DFT results

With r²SCAN, we obtain for grattarolaite (Fe3O3(PO4)) an energy of formation of -1.9 eV/atom.
With r²SCAN, we obtain for a Cu interstitial (Cu(i)) in rutile tin(IV) oxide (space group P42/mnm) a volume that one added Cu atom takes up of 16.0 Å³ and a change of the cell's net moment with one Cu atom added of 0.00 μB.
Calculations on CaPdF6 (space group R-3) with r²SCAN yield a shear modulus of 16 GPa and a Young's modulus of 38 GPa.
Calculations on Bi7CoSb24S48 (space group P1) with r2SCAN+rVV10 yield a bulk modulus of 28 GPa.
With r2SCAN0, we obtain for Ba8Zr7TaO24 (space group Pm-3m) a density of 6.59 g/cm³ and an energy above competing phases of 18 meV/atom.
Calculations on Zr3S (space group Cmcm) with r2SCAN+rVV10 yield a bulk modulus of 126 GPa.
Calculations on HgCdO2 (space group C2/m) with r²SCAN yield a computed least direct gap of 0.96 eV.
With r2SCAN+rVV10, we obtain for K2PdAs2 (space group Cmcm) a shear modulus of 14 GPa and a Young's modulus of 35 GPa.
Calculations on Fe2CoPdPt4 (space group P4mm) with r²SCAN yield a volume of 14 Å³/atom.
With r2SCAN+rVV10, we obtain for Sr2CuSi (space group R3m) a bulk modulus of 26 GPa.
Calculations on Pr11Ni4In9 (space group Cmmm) with r2SCAN+rVV10 yield a density of 7.53 g/cm³, an energy above competing phases of -7 meV/atom and a states at Fermi level of 0.59 per eV per atom.
With r²SCAN, we obtain for Ti3Rh5 (space group Pbam) a shear modulus of 77 GPa and a Young's modulus of 206 GPa.
Calculations on Sc9In3N2 (space group P4/mmm) with r2SCAN+rVV10 yield a net moment of 0.0 μB/atom.
With r²SCAN, we obtain for a neutral Mg vacancy in Mg3Ga2S6 (space group R-3m) (Mg-rich) a defect formation energy of 5.7 eV.
With r²SCAN, we obtain for Mg3MoO6 (space group R-3) a density of 4.08 g/cm³ and a cohesive energy of 5.40 eV/atom.
Calculations on OsSi2 (osmium disilicide) (space group Cmce) with r²SCAN yield a binding energy of a hydrogen-like acceptor of 8.2 meV, an orbital radius of a hydrogen-like acceptor of 28.9 Å and a static permittivity that screens a point charge of 30.2.
With r²SCAN, we obtain for Y2Pt7Ga12 (space group P-6) a net moment of 0.0 μB/atom.
Calculations on 6H-perovskite Ba3ZrIr2O9 with r²SCAN yield a net moment of 0.0 μB/atom.
Calculations on Sr23CuSn4O32 (space group P2/m) with r²SCAN yield a Debye mean of the sound speeds of 3.54 km/s, a highest sound speed in any direction of 5.94 km/s, a lowest sound speed in any direction of 2.81 km/s, an acoustic impedance of a polycrystal of 27.9 MRayl and a least lattice thermal conductivity at 300 K by Cahill's model of 0.89 W/(m K).
Calculations on Sr7Mg16InO24 (space group Fmm2) with PBE0 yield an energy of formation of -2.6 eV/atom.
Calculations on Fe7PdSe16 (space group R-3) with r²SCAN yield an energy of formation of -0.2 eV/atom.
Calculations on Er2B4C (space group Immm) with r²SCAN yield a density of 8.21 g/cm³, an energy above competing phases of -15 meV/atom and a states at Fermi level of 0.20 per eV per atom.
Calculations on Ti2V4O9 (space group P-3c1) with r2SCAN+rVV10 yield a density of 4.87 g/cm³, an energy above competing phases of -13 meV/atom and a cohesive energy of 6.61 eV/atom.
Calculations on Ag2ZnSiO4 (space group Pc) with HSE06 yield a computed least direct gap of 2.34 eV.